First-principles data

compound & system & theory & remark & ligand-uptake reaction energy [eV] \\
\hline
m-ZrO2(-111) fluorinated to 18.0 F per nm² & reaction Zr(C2H5)2* + F* + C2H6(g) → Zr(C2H5)3* + HF(g) at a top Zr atom (originally bonded to 6 F; already out on the surface, 6.4 Å from its lattice site), rebuilt surface, 1.33 nm² simulation cell & HSE06-D3(BJ)//r²SCAN+rVV10 & not checked against measurements; the last uptake includes an O atom's return to its site; the surface has many rebuilt forms, and lower ones may exist; the surface is metastable, as it has a lower form & 2.38 \\